We ran rev-vdW-DF2 on SiCl4 adsorbed on Si-terminated Mo5Si3(110) (remark: this method missed its lab check) and found that its adsorption energy, with more negative values meaning stronger binding is -0.40 eV and its formation energy relative to HCl(g), SiH4(g) and H2(g) is -3.55 eV.
We ran RPA+rSE@PBEsol//r2SCAN+rVV10 on HF adsorbed on amorphous SiO2 with 2.1 OSiMe3 and 2.1 OH per nm² (coverage 0.69 per nm², intact) (remark: not checked against measurements; distant slab atoms move, so it may depend on the cell's size; one small patch, and a learned potential made the glass; the surface is metastable, as it has a lower form) and found that its Ead (negative values indicate attraction to the surface) is -0.54 eV.
When tBuNH2 adsorbed on bare Si(100), with buckled dimers (p(2×2)) (adsorbed without dissociation, 0.85/nm²) is calculated with rev-vdW-DF2//r2SCAN+rVV10 (remark: the same calculation in r2SCAN+rVV10 missed its lab check), the Ead (negative values indicate attraction to the surface) is -1.74 eV.
We ran HSE06-D3//r2SCAN+rVV10 on SiMe2(NMe2)2 adsorbed on fluorinated monoclinic HfO2(001), with 7.6 bridging F per nm² (adsorbed without dissociation, 0.95/nm²) (remark: not checked against measurements; one of several forms of this termination; the surface is metastable, as it has a lower form) and found that its Ead (negative values indicate attraction to the surface) is -1.35 eV.
When BF3 on an unpassivated Si0.5Ge0.5(100) film surface, buckled dimers, primitive (2×2) reconstruction (adsorbed without dissociation, 0.82/nm²) is calculated with RPBE-D3//r2SCAN+rVV10 (remark: the same calculation in r2SCAN+rVV10 missed its lab check; one random arrangement of the alloy; at best metastable, as a reacted form is lower in r2SCAN+rVV10), the Ead (negative values indicate attraction to the surface) is -0.20 eV.
We ran RPBE on TiN(111) with 1 ML NH on the next N sites and adsorbed SiH3 (adsorbed without dissociation, 1.08/nm²) (remark: not checked against measurements; an idealized termination) and found that its Ead (negative values indicate attraction to the surface) is -1.19 eV.
We ran optB88-vdW//rev-vdW-DF2 on CH2CHCHO adsorbed on the Ru (0001) facet (remark: the same calculation in rev-vdW-DF2 missed its lab check) and found that its adsorption energy, with more negative values meaning stronger binding is -2.28 eV and its formation energy relative to CH4(g), H2O(g) and H2(g) is 2.21 eV.
We ran vdW-DF2 on Si(CH3)3Cl(ads) on clean Cu(111) (adsorbed without dissociation, 1.14/nm²) (remark: the same calculation in r2SCAN+rVV10 missed its lab check) and found that its Ead (negative values indicate attraction to the surface) is -0.39 eV.
We ran r2SCAN+rVV10//rev-vdW-DF2 on CH3Br adsorbed on the Mo (111) facet (remark: the same calculation in rev-vdW-DF2 missed its lab check) and found that its adsorption energy, with more negative values meaning stronger binding is -0.88 eV and its formation energy relative to CH4(g), HBr(g) and H2(g) is -0.03 eV.
We ran r2SCAN+rVV10 on fluorinated α-Al2O3(0001) (15.3 bridging F/nm²) with adsorbed MoOCl4 (adsorbed without dissociation, 0.73/nm²) (remark: not checked against measurements) and found that its Ead (negative values indicate attraction to the surface) is -0.46 eV.
We ran HSE06-D3//r2SCAN+rVV10 on SiCl4 adsorbed on bare β-Si3N4(0001) (coverage 0.67 per nm², intact) (remark: not checked against measurements; the surface is metastable, as it has a lower form; at best metastable, as a reacted form is lower in r2SCAN+rVV10) and found that its Ead (negative values indicate attraction to the surface) is -3.26 eV.
When atomic Cl adsorbed on bare NiSi(010), in the setting Pnma, whose b is the shortest axis (coverage 0.89 per nm²) is calculated with RPA@PBEsol//r2SCAN+rVV10 (remark: not checked against measurements; the thin slab distorts; the surface is metastable, as it has a lower form), the Ead (negative values indicate attraction to the surface) is -3.37 eV.